DFT results

RPBE on rescaled rev-vdW-DF2 geometries predicts that C diffusion into the Si-terminated ZrSi2(021) surface (axes c < a < b, 1.6 C atoms/nm², from its most stable site up to 2.58 Å deep to that 2.58 to 5.16 Å deep) (remark: not checked against measurements; a host atom moved far off its site) has an overall barrier height excluding zero-point energy of 2.22 eV.
PBEsol at r2SCAN's lattice gives P on Si's site next to a vacancy of Zr in ZrSiO4 in I41/amd (charge -1, C1 symmetry, local vibrational mode: the 2nd highest of 3 found about its light atoms, mainly a stretch of Si-O, in a phonon gap) (remark: its lab check passed, but had no case like this) a wave number within the harmonic approximation of 749 1/cm.
PBEsol ΔSCF on r2SCAN+rVV10 geometries gives a C atom (in C2H6In; bonded to 3 H and In; one of 2 alike) of the adsorbed product of the step InMe3 → InMe2* + Me* on bare Co(0001) (coverage 1.19 per nm²) (remark: not checked against measurements; the product may have lower forms) an E_B(C 1s) + Φ(adsorbate-free surface) − E_B(C 1s, C bonded to 3 H and In in gas-phase InMe3) of -1.33 eV.
DFT-PBEsol predicts that a rutile TiO2 supercell (16 formula units) with 3 V and 1 Li substituting for Ti atoms (lowest arrangement found, stress-free, space group P1, the ideal rutile cell's axes a ≤ b, single domain at 0 K and fixed strain) (remark: the same calculation in r2SCAN+rVV10 missed its lab check; functionals disagree on whether it's polar; the cell is polar, so this may be a frozen ferroelectric's response; undoped rutile TiO2 comes out much too soft) has a mean static dielectric constant ε_0 of 158, a static ε_r (E ∥ a) of 139, a static permittivity in the b direction of 150 and a static permittivity parallel to the c axis of 186.
r2SCAN+rVV10 gives the fluorinated (111) surface of bixbyite Y2O3 with 3.1 bridging F atoms per nm², following adsorption of 0.5 HF per nm² (1.94 nm² cell) an energy of the highest occupied electronic state in the slab's upper half, with the vacuum level at zero of -5.83 eV and a CBM of the slab's upper half vs. vacuum of -1.59 eV.
HSE06-D3(BJ)//r2SCAN+rVV10 gives the etch step *SbH + HCl(g) → Cl (on 1 Ga) + *SbH-H (HCl splitting its H-Cl bond; once the site has reacted with 1 HCl) on clean GaSb(110) surface (1.58 nm² cell) (remark: not checked against measurements) a reactant adsorption energy (negative if bound) of -0.66 eV and a reaction energy from separated reactants to product of -0.46 eV.
DFT (r2SCAN) predicts that a C interstitial (C_i) in divanadium nitride in P-31m (another low site, C takes a site of N and pushes that atom out, C next to 6 V, host N displaced off the lattice sites, 0.01 Å from the nearest ideal N site) (remark: not checked against measurements; the lowest interstitial has a host atom off its site, which may take a high barrier to reach) has an energy relative to the most stable r2SCAN site (C with 6 V and 1 N neighbors, host N displaced off the lattice sites) excluding zero-point energy of 0.06 eV.
harmonic transition-state theory on r2SCAN+rVV10//rev-vdW-DF2 gives the reaction Al(N(CH3)2)2(Me-amd)* → Al(N(CH3)2)2* + Me-amd* on Al/Cu-terminated θ-CuAl2(101) (Me-amd: N,N'-dimethylacetamidinate) (remark: the same calculation in rev-vdW-DF2 missed its lab check on barriers; the surface itself rearranges) a log₁₀ of the forward rate constant k_f (s⁻¹) at 200 °C of 8.0, a log₁₀ of the forward rate constant k_f (s⁻¹) at 300 °C of 9.2, a log₁₀ of the forward rate constant k_f (s⁻¹) at 400 °C of 10.0, a log10 of the backward rate constant in site⁻¹ s⁻¹ at 300 °C and unit coverages of 9.4 and a log10 of the fraction of gas-phase collisions with the surface that lead to reaction at 300 °C of 0.0.
RPBE//r2SCAN+rVV10 gives the reaction W(CO)5* → W(CO)4* + CO* (further dissociation; following W(CO)6 → W(CO)5* + CO*; the grafted W is bonded to three Al of the surface) on adsorbate-free Al(111) (1.10 nm² cell) (remark: not checked against measurements) a barrier height of 0.69 eV and a ΔE‡_rev of 0.04 eV.
DFT-PBEsol gives cobalt disilicide in Fm-3m (fluorite-type structure, in tension along [211], other stresses relaxed) (remark: past the first instability in r2SCAN) a true tensile stress at 10% strain of 15.1 GPa, a true tensile stress at 12.5% strain of 17.0 GPa, a true tensile stress at 15% strain of 21.4 GPa, a true tensile stress at 17.5% strain of 25.1 GPa, a true tensile stress at 20% strain of 28.0 GPa and a true tensile stress at 22.5% strain of 29.8 GPa.
r2SCAN ΔSCF on r2SCAN+rVV10 geometries predicts that a Hf atom (in C16H41HfN4; bonded to 4 N, and to O of the surface) of reacted Hf(NEt2)4 (turned into C16H41HfN4 (with H from the slab, on O)) on OH-terminated amorphous Al2O3 (7.2 OH nm⁻²) (coverage 0.45 per nm²) (remark: its lab check passed, but had no case like this; one small patch, and a learned potential made the glass; the surface is metastable, as it has a lower form; its calibration, in a metal, may not carry over; other products may be lower; less sure for a transition metal in a compound) has a Hf 4f7/2 BE (vs. E_vac of the adsorbate-free surface, one-point calibration to experiment) of 20.04 eV.
LC-ωPBE-D3(BJ)/SMD//B3LYP-D4 with no outer waters predicts that the aqueous conversion of [Ce(C3H6NO3)(H2O)6]²⁺ (capped square antiprismatic, doublet, ligand bound by 1 alcohol OH, 1 amine N and 1 carboxyl O, protonated at coordinated alcohol O) to [Ce(C3H6NO3)(H2O)7]²⁺ (tricapped trigonal prismatic, doublet, ligand bound by 1 amine N and 1 carboxyl O, protonated at alcohol O) (balanced by liquid water; ligand, in any protonation state: L-serinate) (remark: not checked against measurements) has a standard ΔG at 25 °C of 28.1 kJ mol⁻¹.
hybrid DFT (HSE06) gives O_N at an interfacial N dangling bond with Si2Ga back-bonds in Si3N4 on the polar faces of GaN (1.1 Å into the amorphous Si3N4 from interface 1, the Ga face, (0001), of GaN against Si3N4) (remark: one site in one model) a total spin magnetization in charge state 0 of 0.00 Bohr magnetons, an O–Si bond length, the shortest bond of the O atom, in charge state 0 of 1.758 Å and an IAO partial charge on O (charge state 0) of -0.82 e.
DFT (r2SCAN) predicts that an H atom (of a hydroxyl; nearest O at 0.984 and 1.72 Å; its O has In at 2.12 Å (which has 6 O), In at 2.28 Å (5 O)) at interstitial H (charge -1; as a hydroxyl; nearest metals Ga at 2.4 Å, In at 2.5 Å, In at 2.6 Å, Ga at 2.9 Å and In at 3.1 Å) in amorphous In-Ga-Zn oxide (In:Ga:Zn = 3:1:1) (remark: such values missed their lab check, which had only other elements; a learned potential made the glass; it may ionize in a larger cell; metals trap two of the electrons, and in HSE06 such forms are almost never as stable as charge +1; includes a lasting rearrangement of the glass) has a quadrupolar coupling C_Q(²H) of 0.230 MHz and an EFG asymmetry parameter η of 0.11.
B2GP-PLYP-D3(BJ)//ωB97X-D3(BJ) predicts that the gas-phase ion-pair formation e⁻ + GaMe3(py) → GaMe3⁻ + pyridine⁺ + e⁻ (py: pyridine) (remark: not checked against measurements) has a thermodynamic energy threshold E_thr at 0 K of 10.16 eV.
PBEsol on r2SCAN geometries predicts that the recoil ejection of OH from the surface of monoclinic HfO2(-111) hydroxylated with 2.3 nm⁻² terminal OH and 2.3 nm⁻² bridging OH (kick along the outward normal to the group OH as a whole, which has 2 O-Hf bonds to the surface and whose O lies 1.22 Å below the highest atom, 1.31 nm² cell at 0 K) (remark: not checked against measurements) has a frozen-geometry removal energy E_rem of neutral OH of 7.07 eV.